Computed values

gaseous RhCl3(CO) | r²SCAN-D4//ωB97X-D3(BJ) | relative energy of the triplet state (singlet taken as zero): 8.3 kJ/mol
amorphous Si2N2O with 1.7 NH2, 3.4 OH and 3.4 NH per nm², etch step (*O)2Si(OH)2 + H2O(g) → (*O)Si(OH)3 + *OH (H2O breaking the Si-O back bond; once the site has reacted with 1 H2O), at the Si that starts bonded to O at 1.60, O at 1.63, O at 1.63 and O at 1.63 Å, whose 1.60 Å bond breaks, 1.18 nm² cell | transition-state theory on HSE06-D3(BJ)//r²SCAN+rVV10 (remark: r2SCAN+rVV10 missed its lab check on barriers; its edge-sharing tetrahedra may be unusually reactive; one patch of a glass that a learned potential made; one site of one small amorphous model; the surface is metastable, as it has a lower form) | log₁₀[r(1 Torr, 250 °C)/s⁻¹] for reaction from the gas phase (r per free site): -6.9 | log₁₀[r(1 Torr, 600 °C)/s⁻¹] for reaction from the gas phase (r per free site): -3.6 | log10(k/s⁻¹) for barrier crossing from the adsorbed state at 25 °C: -13.8 | log10(k/s⁻¹) for barrier crossing from the adsorbed state at 250 °C: -2.7 | log10(k/s⁻¹) for barrier crossing from the adsorbed state at 600 °C: 3.2
otherwise H-passivated Si(001)-(2×1) surface, band of the Ge-B stretch of BH2 bonded to Ge and Si (mixed with the wag of BH2 bonded to Ge and Si; bend of SiH bonded to B and two Si; the higher in wavenumber of 2 such; one mode per cell) at the reacting site after the step BH3(g) → BH2* + H* (at the two atoms of one dimer (bare Si and bare Ge)), 2.4 nm² surface cell | DFT-PBEsol (remark: other bonds also changed, which the equation doesn't show; the product may have lower forms) | harmonic frequency: 584 1/cm
decomposition of surface-bound RuOF4 to surface-bound RuF4 and O on Ru(0001) with 4.9 coadsorbed C2H5 per nm², supercell area of 1.02 nm² | harmonic transition-state theory on optB88-vdW//rev-vdW-DF2 (remark: the same calculation in rev-vdW-DF2 missed its lab check on clean surfaces' barriers; the layer has a lower arrangement that the search missed; the saddle has no imaginary mode on a rigid slab; the search may have missed a lower arrangement of the layer; may be too fast, as any rise to the separated fragments isn't counted) | log10(k1/s⁻¹), forward step, T = 200 °C: 10.4 | log10(k1/s⁻¹), forward step, T = 300 °C: 10.8 | log10(k1/s⁻¹), forward step, T = 400 °C: 11.1
cubic Y2O3 (Ia-3), Hf on Y's site next to N on O's site, charge 0, C1 symmetry | PBEsol at r²SCAN's lattice | nitrogen–hafnium bond distance in the defect center: 2.042 Å
AlSb (F-43m) at 6.25% Cd occupancy of the Al site (1.1×10²¹ Cd atoms per cm³), neutral dopants in a periodic supercell, lattice constants fixed at the undoped r2SCAN+rVV10 values, without SOC | DFT-r2SCAN (remark: not checked against measurements) | VBM shift upon doping, with host-core alignment: 0.164 eV | spectral weight retained by the valence band edge: 90 % | Cd contribution to the valence band maximum: 3.5 % | doping-induced conduction band edge shift (aligned at the host cores): 0.095 eV | band-unfolding weight of the CBM state: 97 % | fraction of the conduction band edge state on cadmium: 2.3 %
Ir(111) (clean), band of the antisymmetric C-H stretch of CH2 bonded to C and Zn (mixed with the antisymmetric C-H stretch of CH3 bonded to C; one mode per cell) at the reacting site after the step ZnEt2 → ZnEt* + Et*, 1.0 nm² surface cell | r²SCAN+rVV10 (remark: noisy force constants; the product may have lower forms) | longitudinal interatomic force constant (Cartesian IFC) of the bond: 29.6 eV/Å² | band composition (share of the assigned motion): 75 %
low-k organosilicate glass (SiCOH) with a 1:3 CH3:Si ratio (Si30C10O55H30 supercell), reaction Si-O + CH3OH → Si-OCH3 + H-O of one molecule with one Si-O bond, for one representative 1.64 Å Si–O bond, attacked Si coordinated by 3 O and 1 C, leaving O by 2 Si, Si–O–Si angle 132° | PBE0-D3(BJ) on r²SCAN+rVV10 geometries (remark: not checked against measurements; the glass is a bond-switching model) | reactant complex energy with respect to the isolated molecule and the empty glass: -0.43 eV
atomic Al adsorbed on Al/Rh-terminated RhAl(110) precovered with 15.8 Al per nm², supercell area of 1.01 nm² | rev-vdW-DF2 (remark: the surface itself rearranges) | ΔΦ_ads: 0.12 eV | upper end of the adsorbate's harmonic vibrational spectrum: 210 1/cm
Q³ α-cristobalite SiO2(101) surface (4.9 SiOH nm⁻²), band of the Si-O stretch of OH bonded to Hf and Si (one mode per cell) at the reacting site after the step O-HfCl3* + MeOH → O-HfCl2(OMe)* + HCl (earlier: HfCl4 binds at O-H and loses Cl as HCl), 1.6 nm² surface cell | DFT-PBEsol (remark: the product may have lower forms) | average bond length for the stretching mode: 1.680 Å
GaAlAs2 (P-4m2) with C on 3.12% of the As sites (6.8×10²⁰ cm⁻³), ordered alloy, periodic array of neutral dopants, at the undoped r2SCAN lattice, no spin-orbit coupling | DFT-r2SCAN (remark: not checked against measurements) | zone-folding-corrected Fermi velocity ratio vF(doped)/vF(undoped band): 0.97 | Bloch character of the unfolded band at the Fermi energy: 96 % | projection of the band onto C atoms at the Fermi surface: 1.6 % | contribution of the replaced host atom to the band at the Fermi surface before doping: 2.4 %
arsenic vacancy (V_As) close to the interface of gallium-terminated GaAs(001) with HfO2, IF 1, upper cation-terminated (001) GaAs face against HfO2, depth 1.8 Å in GaAs, NN: 4 Ga | DFT-HSE06 (remark: one site in one model; this method missed its lab check) | +1/0 CTL referenced to the VBM of amorphous HfO2: 3.05 eV | energy from the +1/0 transition level up to the amorphous HfO2 CBM: 2.50 eV | E(0/-1) − EV, with EV of GaAs: 0.90 eV | CTL (0/-1) depth below the GaAs CBM: 0.35 eV | 0/-1 CTL referenced to the VBM of amorphous HfO2: 3.07 eV | energy from the 0/-1 transition level up to the amorphous HfO2 CBM: 2.49 eV
SiH3(NMe2) adsorbed on bare monoclinic ZrO2(001), coverage 0.93 per nm², intact | ωB97M-V//r²SCAN+rVV10 (remark: not checked against measurements; the surface is metastable, as it has a lower form; at best metastable, as a reacted form is lower in r2SCAN+rVV10) | adsorption energy E_ads (negative = exothermic): -2.18 eV
Ti(CH3)Cl3 on Si/Ti-terminated Ti5Si3(0001) | rev-vdW-DF2 (remark: this method missed its lab check on binding energies; the program warned about an electronic state; some starts fell apart, so it may be short-lived) | harmonic-oscillator adsorption free energy at 10 Pa, 200 °C: -1.41 eV | harmonic-oscillator adsorption free energy at 10 Pa, 300 °C: -1.13 eV | harmonic-oscillator adsorption free energy at 10 Pa, 400 °C: -0.84 eV
2H-phase MoSe2 (P63/mmc) with 4.17% Ru-for-Mo substitution (dopant concentration 6.7×10²⁰ cm⁻³), bulk layered host, neutral dopants in periodic supercell geometry, lattice held at undoped r2SCAN+rVV10 values, site sym. mm2, w/o SOC | TASK on r²SCAN+rVV10 geometries (remark: not checked against measurements; another form is close in energy, and other methods may prefer it) | shift of the fourth-lowest sublevel of the split conduction band minimum upon doping: 0.062 eV | spectral-weight fraction of the fourth-lowest CBM-derived level: 9 % | shift on doping of the fifth-lowest level into which the conduction band edge splits: 0.202 eV | spectral weight of the fifth-lowest level into which the conduction band edge splits: 9 %
Ti/Au(111) (single adatom, 1.5% biaxial compression) | transition-state theory on RPBE with r²SCAN+rVV10's prefactor (remark: not checked against measurements; the adatom is metastable, as it's lower once it enters or rearranges the surface; the prefactor is assumed, and may be tenfold off; only a scale, as the barrier is under 3 kT) | kex per path, adatom ↔ surface atom (T = 250 °C): 1.5e+11 s⁻¹ | kex per path, adatom ↔ surface atom (T = 400 °C): 2.9e+11 s⁻¹
Sb_i in a-SiBCN:H (8% H), energetically preferred site of each cell, arithmetic mean over cells | PBEsol on r²SCAN geometries (remark: not checked against measurements; the glass is a bond-switching model; the guest binds to a flaw of the glass in some cells; charge or spin leaves the guest in some cells; an electronic state is unsure) | acceptor ionization energy (0/−): 1.46 eV
AlN, defect pair of a Zr-for-Al substitution and a Zr-for-Al substitution, charge +1, spin 1/2, about Cs symmetry, nucleus: Al with 4 N at 1.88 to 1.89 Å, 5.33 Å from the atom with the most spin | r²SCAN on HSE06 geometries | e²qQ/h of ²⁷Al: 1.44 MHz | spin-up minus spin-down electron count in the atom's Voronoi cell: 0.004 electrons
fluorinated rutile SnO2(110) slab with 9.3 surface F per nm², reaction Sn(acnac)3* + F* → Sn vacancy + SnF(acnac)3(g) (acnac = 4-iminopent-2-en-2-olate) at a top Sn atom (originally bonded to 5 O and 1 F), 1.29 nm² supercell | HSE06-D3(BJ)//r²SCAN+rVV10 (remark: not checked against measurements; a state may be metastable; crowded by its periodic images; sensitive to the slab's thickness) | E_des of the etch product: 4.13 eV
polar o-phase (Pca21) Hf0.5Zr0.5O2 (111) layer between two grounded Pt (111) contacts, 6 cation planes thick, ordered alloy, fcc Pt strained to fit the film, abrupt single-domain model, polarization counted from cubic fluorite, with 1/2 O added for each outermost cation at its top interface, polarized away from the top interface | PBEsol with a finer k-mesh on r²SCAN+rVV10 geometries (remark: the same calculation in HSE06 missed its lab check; an electrode reconstructed) | n-type SBH (polarization away from the interface): 2.81 eV | n-type Schottky barrier with polarisation pointing towards the interface: 2.14 eV | EF − EV at the interface that the polarisation points away from: 1.19 eV | p-type Schottky barrier with polarisation pointing towards the interface: 1.86 eV
the reaction Ti(CH3)2Cp2* → Ti(CH2)(CH3)Cp2* + H* on N/Ti-terminated TiN(100) | r²SCAN+rVV10//rev-vdW-DF2 (remark: this method puts whole depositions too far uphill) | ΔrE for separately adsorbed species: 0.77 eV
HfO2 (Pca21), Si on Hf's site next to a vacancy of O, charge -1, spin 1/2, on the O site with 3 Hf at a mean 2.10 Å, about C1 symmetry, nucleus: O with 3 Hf at 2.02 to 2.09 Å, 3.05 Å from the atom with the most spin | r²SCAN on HSE06 geometries (remark: the electron may be partly the host's own) | spin-up minus spin-down electron count in the atom's Voronoi cell: 0.023 electrons
amorphous In-Ga mixed oxide with a molar In-to-Ga ratio of 1:2, O atom (bonded to 1 In and 2 Ga; 3.10 Å from the defect) at interstitial H (charge +1; as a hydroxyl; nearest metals Ga at 2.4 Å, Ga at 2.5 Å, In at 2.5 Å, Ga at 2.6 Å and In at 2.8 Å) | LAK on r²SCAN geometries (remark: such values missed their lab check; a learned potential made the glass; the sign means little, as η is near 1) | ¹⁷O QCC (C_Q): -4.52 MHz
zinc-blende GaAs (F-43m), N on As's site next to Se on As's site, charge 0, spin 1/2, about Cs symmetry, nucleus: Se with 4 Ga at 2.53 to 2.70 Å, part of the defect, 2.7 Å from the atom with the most spin | r²SCAN on HSE06 geometries (remark: this charge is never the stable one; the cell is far too small for this state) | spin-up minus spin-down electron count in the atom's Voronoi cell: 0.017 electrons